Simulation summary

With ωB97X-D3(BJ), we obtain for the gas-phase reaction Sn(CH3)4 + HCOOH → Sn(HCOO)(CH3)3 + CH4 a reacting Sn-C bond length in reactant 1 of 2.14 angstrom, a Mayer's bond order for the reacting tin-carbon bond in the first-listed reactant of 1.02, a Hirshfeld atomic charge on tin in reactant 1 of 0.52 e, a d(H–O) of the reacting bond in the second reactant of 0.97 angstrom and a Mayer bond order of the reacting H-O bond in the second reactant of 0.95.

Calculations on an unsupported (111) nanosheet comprising 5 cationic layers of orthorhombic Pbcn-Hf0.5Zr0.5O2 (indexed on a 4.9 × 5.7 × 5.2 Å cell, Hf and Zr in alternate planes, with 1 HF taken up on each face per 48 Å² cell) with one-shot HSE06 on r2SCAN+rVV10 orbitals and geometries (remark: not checked against measurements; it may have no barrier to the lower form; sensitive to the arrangement of H; only metastable; the k-mesh can miss a band edge) yield an E_vac − E_CBM(bulk) at the surface with the higher vacuum level of 2.41 eV and a χ (bulk CBM, lower-E_vac side) of 2.32 eV.